Simulation summary

r2SCAN predicts that CsRbK2ZnSb2 (#160) (fixed CsRbK2ZnAs2 cell) (remark: without LO-TO splitting) has a top zone-centre optical mode of 326 cm^-1. r2SCAN predicts that double perovskite Ba2ScSbO6 has a volume per atom of 13.9 Å³/atom. GW (G0W0@r2SCAN) predicts that CaBi2HfO6 (#146) ((0001) plane strained biaxially by -3.6%, remaining dimensions unchanged) has a calculated band gap E_g of 4.35 eV. HISS gives CrSnO2 (#194) (+0.75% (11-20) biaxial strain) a density of states N(E) averaged over approximately E_F ± 0.2 eV of 0.079 states/eV per atom, a spin polarization ratio near the Fermi energy of -0.97 %, a highest spin magnetic moment among all atomic sites of 2.663 μ_B, a strain energy of 1.144 meV/atom and a mean in-plane normal stress in the tension-positive convention of 2.288 GPa. r2SCAN gives In3AlAs4 (#160) a volume per atom of 27.0 Å³/atom. PBEsol gives TiReSeTe3 (#156) (fixed TiZrSeTe3 cell) a density of states N(E) averaged over approximately E_F ± 0.2 eV of 0.659 states/eV per atom. evGW0@r2SCAN gives PbMg3Zn2Se6 (#8) a calculated band gap E_g of 2.51 eV. r2SCAN+rVV10 gives Mn3Pb (P63/mmc) a net magnetic moment μ of 2.95 μB per atom. PBEsol predicts that TaV2Ga (#123) has a θ_D from the mean sound velocity of 400.4 K. PET-OMAD-S (machine-learned potential) predicts that BeHg2Cd2S5 (#44) (remark: without LO-TO splitting) has a top zone-centre optical mode of 498 cm^-1. LDA gives Mn3RhAs (#115) (remark: doubtful: it relaxed to a cell whose proportions differ from the given one's by over 8%) an enthalpy of formation of 0.52 eV/atom. PBEsol gives TaNb2Au6Pb3 (#65) a bulk modulus B of 112 GPa. PBEsol gives YBiO2S (#156) a θ_D from the mean sound velocity of 357.2 K. WC predicts that Mn2PtGe (#123) (uniaxially strained by -2.4% along [100]) has a net magnetic moment μ of 1.55 μB per atom. HSE06 gives PbHg2ZnS4 (#121) a calculated lowest direct bandgap of 2.202 eV. PBEsol predicts that BeZn2S2Se (I-4m2) has a static dielectric constant of 9.1. r2SCAN gives BaScF5 (#123) (remark: without LO-TO splitting) a top zone-centre optical mode of 478 cm^-1. GFN1-xTB (tight binding) predicts that Ge3Si2C (#156) (+0.5% (10-10) biaxial strain) has a density of states N(E) averaged over approximately E_F ± 0.2 eV of 0.132 states/eV per atom, a strain energy of 0.266 meV/atom and a mean in-plane normal stress in the tension-positive convention of 0.463 GPa. rMS-RPBEl gives AgLa2Y (#99) (fixed MgLa2Y cell) a density of states N(E) averaged over approximately E_F ± 0.2 eV of 1.428 states/eV per atom and an average Fermi velocity of 2.739 10⁵ m/s. PET-OMat-S (machine-learned potential) gives Fe2Pt (#227) a minimum optical phonon frequency ω_min at the Γ point (imaginary modes negative) of 105.5 cm^-1. r2SCAN gives Zr3V3SiAs2 (#189) an enthalpy of formation of -0.92 eV/atom. PET-OMAD-S (machine-learned potential) predicts that AgAlTe2 (#122) has an enthalpy of formation of -0.28 eV/atom. r2SCAN gives Al2InGa2As5 (#8) (+1.2% (010) biaxial strain) (remark: without LO-TO splitting) a top zone-centre optical mode of 354 cm^-1. HSE06+D3(BJ) gives 2H-TaSe2 (P63/mmc) (+0.8% uniaxial strain along [1-100]) a density of states N(E) averaged over approximately E_F ± 0.2 eV of 0.645 states/eV per atom, a strain energy of 0.638 meV/atom and a uniaxial stress (tension positive) of 1.273 GPa. BEEF-vdW gives Co2NiAl3 (#12) an enthalpy of formation of -0.43 eV/atom. rVV10 predicts that RuO4 (#121) (external pressure of 6 GPa) has a minimum optical phonon frequency ω_min at the Γ point (imaginary modes negative) of 162.1 cm^-1. PET-OMAD-S (machine-learned potential) predicts that PbPtWO6 (#149) has a c44 of 36.82 GPa, a Poisson's ratio (Hill) of 0.340, a v_L (polycrystal) of 4.104 km s⁻¹, a v_t (polycrystal) of 2.019 km s⁻¹ and a θ_D from the mean sound velocity of 279.8 K. r2SCAN gives NaGdSe2 (#166) (-2.4% (0001) biaxial strain) a minimum optical phonon frequency ω_min at the Γ point (imaginary modes negative) of 111.9 cm^-1. HISS gives NiCr2SnO6 (#146) a reciprocal of the direction-averaged inverse hole effective mass of 3.028 m0 and a highest spin magnetic moment among all atomic sites of 2.640 μ_B. PET-OMat-S (machine-learned potential) predicts that CaFe2As2 (#164) (remark: not the ground state) has a volume per atom of 18.8 Å³/atom. HISS gives Sc4Se3STe2 (C2) a calculated band gap E_g of 1.91 eV. WC gives CuPtAl2 (#65) a density of states N(E) averaged over approximately E_F ± 0.2 eV of 0.248 states/eV per atom.